Computed values

## (110)-oriented Sc₄GeTe₄ surface (space group C2/m), t_film = 3.8 Å
LDA results
remark: doubtful: it includes the strain energy of another functional's geometry
surface energy per unit area: 0.85 J/m²

## (100)-oriented Bi₄Y₅Se surface (space group I4/m), t_film = 9.7 Å
HISS results
remark: doubtful: it includes the strain energy of another functional's geometry
surface energy per unit area: 0.76 J/m²

## linzhiite (FeSi₂), (001) facet, t_film = 5.1 Å
PBEsol results
average DOS within approximately ±0.2 eV of the Fermi level: 0.566 states/eV per atom

## Sc2S (space group P63/mmc), (10-10) surface, 8.9 Å film
PBEsol results
average DOS within approximately ±0.2 eV of the Fermi level: 1.210 states/eV per atom

## rock-salt SrS, neutral interstitial H, 32-atom cell, S-rich growth conditions
MS0 results
remark: doubtful: it includes the strain energy of another functional's geometry
defect formation energy: 2.06 eV

## CaCu2Si (space group P63/mmc)
r2SCAN results
cell parameter a: 4.063 Å
lattice constant c: 9.921 Å

## (100)-oriented CuLi₄NBr₂ surface (space group Immm), t_film = 5.5 Å
PBEsol results
work function Φ: 3.67 eV

## NiCo2S4 (space group I41/amd), Sb substituting for Ni, 1 in 4
PBEsol+DMFT results
max. long-lived d moment (PM state): 0.131 Bohr magnetons
maximum short-time (τ = 0) d-shell moment: 1.340 Bohr magnetons